GGA-PBEsol gives the neutral Pd_Sc defect in intermetallic Sc3Rh2PdGa3 (space group P31m) (supercell size: 27 atoms) a density of states within about 0.4 eV of the Fermi level of 0.593 states/eV per atom.

WC gives intermetallic Pt4PdCu7 (space group P-3m1) a density of states within about 0.4 eV of the Fermi level of 0.420 states/eV per atom.

r²SCAN+SOC predicts that the tantalum niobium vanadium carbide TaNb4VC3 (space group P3m1) has a density of states within about 0.4 eV of the Fermi level of 0.409 states/eV per atom.

OFR2 gives the Sn_Zr defect in zirconium titanium vanadium nitride Zr2Ti2VN5 (space group R-3m) (1-in-8 replacement) (remark: doubtful: the cells may differ in a second way, such as a distortion that only some of them made, so their differences needn't come from the stated change) a density of states within about 0.4 eV of the Fermi level of 0.448 states/eV per atom.

HSE predicts that the neutral Pt_i defect in iridium platinum germanide IrPtGe (space group F-43m) (supercell size: 24 atoms) has a density of states within about 0.4 eV of the Fermi level of 0.274 states/eV per atom.

HSE predicts that the neutral Va_C defect (site 2 of 3) in titanium niobium aluminum carbide Ti3Nb2Al2C3 (space group R3m) (supercell size: 40 atoms) has a density of states within about 0.4 eV of the Fermi level of 0.311 states/eV per atom.

GGA-PBEsol gives NiZn13 (space group C2/m) a density of states within about 0.4 eV of the Fermi level of 0.234 states/eV per atom, a shear modulus (Hill average) of 18.34 GPa, a Young's modulus (Hill average) of 51.36 GPa, a Poisson's ratio (Hill average) of 0.401, a longitudinal speed of sound in a polycrystal of 3.749 km/s and a transverse speed of sound in a polycrystal of 1.527 km/s.

HSE gives the Si_Ga defect in yttrium cobalt gallium germanide Y2Co4GaGe3 (space group P-4m2) (1-in-4 replacement) a density of states within about 0.4 eV of the Fermi level of 0.480 states/eV per atom.